The (N(O)–Ga(In)) defect complex in bixbyite indium sesquioxide (Ia-3) (charge +2, spin 1/2, on the In site with 6 O at a mean 2.19 Å, about C1 symmetry, nucleus: In with 5 O at 2.16 to 2.18 Å and 1 N at 2.54 Å, 2.54 Å from the atom with the most spin) was studied in PBEsol on HSE06 geometries (remark: the isotropic part lacks core polarization), where its ¹¹⁵In isotropic hyperfine constant equals -69.3 MHz and its b(¹¹⁵In) (A∥ = a + 2b) equals -1.45 MHz.